DFT results

zinc blende Al0.75Sc0.25N with Ca on 8.33% of the cation sites and Ti on 8.33% of the cation sites, stress-free, one quasi-random Al28Sc12Ti4Ca4N48 cell / r²SCAN (remark: not checked against measurements) / E − Ewz 123.9 meV per formula unit
In-Ga-O in the amorphous phase (In:Ga at. ratio 1:1), Ga atom (bonded to 6 O; to 4 O without the defect; 3.82 Å from the defect) at an O vacancy (charge 0; the missing O was bonded to 1 In and 2 Ga; nearest metals In at 1.3 Å, Ga at 1.6 Å, In at 3.5 Å, Ga at 3.5 Å and Ga at 3.5 Å) / r²SCAN (remark: such values missed their lab check; a learned potential made the glass; includes a lasting rearrangement of the glass) / ⁷¹Ga QCC (C_Q) 8.9 MHz / electric field gradient asymmetry parameter 0.70
α-Al2O3 in R-3c, La on Al's site next to interstitial O, charge +2, spin 1, about C1 symmetry, nucleus: O with 1 O at 1.32 Å, 2 Al at 1.88 to 2.11 Å and 1 La at 2.60 Å, 5.15 Å from the atom with the most spin / HSE / principal component of A(¹⁷O) with the smallest absolute value 13.7 MHz / principal component of A(¹⁷O) with the second-largest magnitude 15.4 MHz / ¹⁷O HFC principal value Aii (greatest in magnitude) -67.4 MHz / core spin-polarisation contribution to A_iso(¹⁷O) 21.7 MHz
gas-phase oxidative addition Rh(EtCp)(CO) + HBr → RhH(EtCp)Br(CO) / PW6B95-D3(BJ)//ωB97X-D3(BJ) (remark: the same calculation in ωB97M-V missed its lab check on transition metals' reaction enthalpies) / enthalpy of reaction at 298 K -186.7 kJ mol⁻¹
alpha-quartz silica, P-Sn pair (P_Si–Sn_Si), N↑ − N↓ equivalent to 1 μB at q = 0 and 0 μB at q = -1, higher-lying local minimum at q = -1 / r²SCAN / configuration-coordinate difference ΔQ between the q = 0 and q = -1 equilibrium geometries 4.72 amu^½ Å / largest atomic displacement between the 0 and -1 charge states 0.55 Å
zero-bias MIM junction of FE ZrO2(111) (Pca2_1) with Ru(0001) on both sides, 6 cation planes thick, hcp Ru strained to fit the film, abrupt single-domain model, polarization counted from cubic fluorite, with 1/2 N added for each outermost cation at its top interface / RPBE on r²SCAN+rVV10 geometries (remark: not checked against measurements; such voltages were far off in lab checks, mostly with the wrong sign) / built-in potential difference at zero D field (electron SBH, top minus bottom) 0.15 V
the gas-phase dissociation GaMe3(PH3)⁻ → GaMe2(PH3)⁻ (as loosely held pieces) + CH3 / ωB97M-V//ωB97X-D3(BJ) (remark: not checked against measurements; the ion is at best metastable; a dipole-bound anion wouldn't show in this basis) / ΔE_diss(0 K) 2.10 eV
the aqueous cleavage of the Si-O bond of Si(OSiH3)(OH)2-OSiH3 (a cluster model of SiO2) by OH⁻, 1 further explicit water, etchant at 1 mol/L, associative path / LC-ωPBE-D3(BJ)/SMD//B3LYP-D4 (remark: this method missed its lab check; with so few waters the barrier may be far off) / effective activation Gibbs energy at 25 °C (maximum rise above the lowest preceding minimum, reactants included) 54.1 kJ mol⁻¹ / log10 of the reaction rate per bond in 1/s from the Eyring equation at 25 °C with 1 M etchant 3.3
vacant O site near the interface of SiO2 on the (110) surface of Si0.75Ge0.25 strained to Si, distance to interface 1 = 0.7 Å, in a-SiO2, Si coordination number 2 / HSE (remark: one site in one model; shallow levels aren't counted) / stable charge state for EF from EV to EC in Si0.75Ge0.25 0.00 e
rutile (titanium dioxide), Ru atom occupying a Ti lattice site (Ru_Ti), N↑ − N↓ equivalent to 3 μB at q = +1 and 2 μB at q = 0, higher-lying local minimum at q = +1 / HSE (remark: depends on the cell's size; the host also self-traps holes; such values missed their lab check) / PL FWHM (0 K, hole capture, initial charge 0) 0.48 eV
reaction Ru(CH2CHCHCH2)(PhEt)* → Ru(CH2CHCHCH)(PhEt)* + H* on Ru(0001) precovered with 7.5 CO per nm², 1.59 nm² cell, PhEt: ethylbenzene / optB88-vdW//rev-vdW-DF2 (remark: the same calculation in rev-vdW-DF2 missed its lab check on clean surfaces' barriers; the clean surface was searched harder than the layer) / transition-state destabilisation relative to the clean surface, both energies referenced to the gas (positive = less stable) 1.51 eV
reaction AlH3(N(CH3)3)* → AlH2(N(CH3)3)* + H* on Al/Ni-terminated NiAl(110) precovered with 3.0 Me-amd per nm², 1.64 nm² cell, Me-amd: N,N'-dimethylacetamidinate / RPBE//rev-vdW-DF2 (remark: getting through the layer probably has a higher barrier; it binds differently on the clean surface; the clean surface's cell may differ in width) / transition-state destabilisation relative to the clean surface, both energies referenced to the gas (positive = less stable) 3.44 eV
zircon-type hafnium silicate, Al-Y pair (Al_Si–Y_Hf), charge -1, spin 1/2, about Cs symmetry, nucleus: Y with 8 O at 2.17 to 2.40 Å, part of the defect, 2.28 Å from the atom with the most spin / PBEsol on HSE06 geometries / ∫(ρ↑ − ρ↓) dV over the atom's Voronoi cell -0.004 electrons
cubic C (carbon) in Fd-3m, No. 227, Al-B pair (Al_C–B_C), charge +1, nearly C3v symmetry, local vibrational mode: the highest of 2 / r²SCAN / harmonic wavenumber ν̃ 1374 cm^-1 / harmonic vibrational frequency with the defect's ¹¹B replaced by ¹⁰B 1395 cm^-1
GaN (gallium nitride), Sn-vacancy pair (Sn_Ga–V_N), ground-state structure at each charge state q / DD-r²SCAN (remark: not checked against measurements) / algebraically smallest eigenvalue of Pij, the elastic dipole tensor, in the +1 charge state with EF at the valence-band edge (positive if the crystal expands) 1.6 eV / elastic dipole tensor, middle principal component, q = +1, EF at VBM, positive if the defect expands the lattice 5.0 eV / most positive principal value of the elastic dipole tensor for charge state +1, Fermi level pinned at the VBM (positive for an expansive defect) 12.0 eV
Cl2/Si0.5Ge0.5(100) adsorption system, clean p(2×2) substrate with buckled dimers, coverage 0.82 per nm², reacted: split into 2 × Cl (on Si), 1 Cl-Cl bond opened / r²SCAN+rVV10 (remark: one random arrangement of the alloy) / shortest bond length between an Cl atom of the adsorbate and an Si atom of the surface 2.07 Å
cubic WN (tungsten mononitride) in Pm-3m, No. 221, interstitial In atom (In_i) / optB86b-vdW on r²SCAN geometries (remark: not checked against measurements; it pushes an atom of W off its site) / E_sol(In) vs. bulk In 4.25 eV
gas-phase ligand exchange Mo((CH3)3CN)2(N(CH3)2)2 + AlH3 → MoH((CH3)3CN)2(N(CH3)2) + AlH2(N(CH3)2) / ωB97X-D3(BJ) (ωB97X-V for some structures) / ΔSTS (298 K, 1 bar, singlet, step 2 of 2, vs. separated reactants) -202.7 J/(mol K) / ZPE(TS) − ΣZPE(separated reactants) for step 2 of 2 on the singlet path 12.3 kJ mol⁻¹
(110) surface of α-PdCl2, reaction Pd* + Cl* + H2(g) → PdH* + HCl(g) at a top Pd atom (originally bonded to 4 Cl), simulation cell with a 1.55 nm² cross-section parallel to the surface / HSE06-D3(BJ)//r²SCAN+rVV10 (remark: not checked against measurements) / reaction energy of ligand uptake 0.91 eV
gas-phase ion-pair formation e⁻ + InH(NMe2)2 → InH(NMe2)⁻ + NMe2⁺ (rearranged) + e⁻ / ωB97M-V//ωB97X-D3(BJ) (remark: not checked against measurements) / thermochemical reaction threshold ΔE(0 K) 6.58 eV
clean Ta(110), ordered monolayer of the thiol C11H25NS (R-SH → RS* + ½ H2, R = 11-aminoundecyl) / r²SCAN+rVV10 on rev-vdW-DF2 geometries (remark: not checked against measurements; a small difference, which magnifies errors) / differential reaction energy per molecule from 3.72 to 4.35 molecules/nm² (negative = favorable) -3.4 eV / differential reaction energy per molecule from 4.35 to 5.21 molecules/nm² (negative = favorable) -3.4 eV
low-density non-crystalline InGaZnO4 (mass density 5.53 g/cm³), O atom (of a hydroxyl; neighbours Ga at 1.95 Å (which has 4 O), Zn at 1.98 Å (4 O); H at 1.002 Å; 1.0 Å from the defect) at interstitial H (charge +1; as a hydroxyl; nearest metals Ga at 2.3 Å, Zn at 2.3 Å, Zn at 2.7 Å, Ga at 2.8 Å and In at 3.0 Å) / r²SCAN (remark: such values missed their lab check; a learned potential made the glass) / nuclear quadrupole coupling constant C_Q of ¹⁷O 6.53 MHz / electric field gradient asymmetry parameter 0.20
Ga-Zn-O in the amorphous phase (Ga:Zn at. ratio 5:1), Ga atom (bonded to 5 O; to 4 O without the defect; 2.52 Å from the defect) at interstitial H (charge -1; as a hydroxyl; nearest metals Ga at 2.5 Å, Ga at 2.5 Å, Ga at 2.5 Å, Zn at 2.6 Å and Ga at 3.2 Å) / r²SCAN (remark: not checked against measurements; a learned potential made the glass; metals trap two of the electrons; without the cell's charged background, about 0.2 eV higher per unit of positive charge; with the core hole its sign may differ) / initial-state ΔBE(Ga 1s) vs. the Ga mean in the defect-free film 0.28 eV / initial-state contribution to the Ga 1s binding energy shift, referenced to the same atom with no defect present -0.12 eV
bare monoclinic ZrO2(001), ordered monolayer of the thiol C6H6S (R-SH → RS* + H*, R = phenyl, H* on a surface anion), 2.48 molecules per nm², 2 per cell / r²SCAN+rVV10 on rev-vdW-DF2 geometries (remark: not checked against measurements; the surface may rebuild to a lower form) / SAM formation energy per molecule vs the unfunctionalized surface and gas-phase precursor (negative if exothermic) -2.03 eV